DFT results

crystal, symmetry, case, functional, remark, result
monoclinic HfO2, P21/c, "F on O's site next to interstitial N, charge +1, spin 1/2, on the O site with 3 Hf at a mean 2.08 Å, about C1 symmetry, nucleus: O with 3 Hf at 2.04 to 2.14 Å, 2.5 Å from the atom with the most spin", DD-PBE0 on HSE06 geometries, "this charge is never the stable one; the sign means little, as η is near 1", ¹⁷O quadrupole coupling constant 0.85 MHz
α-quartz silicon(IV) oxide, P3₂21, "pair made of Cu at an interstitial site and N on the O site (Cuᵢ–N_O), charge +2, spin 1, about C1 symmetry, nucleus: O with 2 Si at 1.63 to 1.67 Å, 3.46 Å from the atom with the most spin", PBEsol on HSE06 geometries, "the sign means little, as η is near 1", ¹⁷O quadrupole coupling constant -4.42 MHz
wurtzite zinc monoxide, P6₃mc, "C on the O site (C_O), charge +1, spin 3/2, about C3v symmetry, nucleus: O with 4 Zn at 1.94 to 1.99 Å, 3.22 Å from the atom with the most spin, mean of 3 alike", r2SCAN on HSE06 geometries, this charge is never the stable one, ¹⁷O quadrupole coupling constant -0.51 MHz; atomic spin population (Voronoi partitioning) 0.048 electrons
indium gallium zinc oxide, P2/m, "pair made of N on the O site and F on the O site (N_O–F_O), Ga and Zn ordered in rows, charge +1, spin 1/2, on the O site with 2 Ga and 2 Zn at a mean 2.03 Å and the O site with 3 In and 1 Zn at a mean 2.12 Å, about Cs symmetry, nucleus: O with 2 Ga at 1.88 to 2.21 Å and 2 Zn at 1.96 to 1.98 Å, 2.79 Å from the atom with the most spin, mean of 2 alike", r2SCAN on HSE06 geometries, -, ¹⁷O quadrupole coupling constant 2.79 MHz; atomic spin population (Voronoi partitioning) 0.034 electrons
alpha-aluminum(III) oxide, R3̄c, "La on the Al site (La_Al), charge +2, spin 1, about C1 symmetry, nucleus: O with 3 Al at 1.87 to 1.95 Å, 1 O at 2.10 Å and 1 La at 2.23 Å, 2.1 Å from the atom with the most spin", r2SCAN on HSE06 geometries, -, ¹⁷O quadrupole coupling constant -4.82 MHz; atomic spin population (Voronoi partitioning) 0.347 electrons